Computed values

crystal, case, theory, remark, ¹⁷O quadrupole coupling constant (C_Q) [MHz]
"a-InGaZnO4 (low density, 5.24 g/cc)", "O atom (bonded to 1 Ga and 2 Zn at 1.79 to 1.96 Å), no defects, quench #1", HSE06 on r2SCAN geometries, "such values missed their lab check; a learned potential made the glass; the sign means little, as η is near 1", 4.91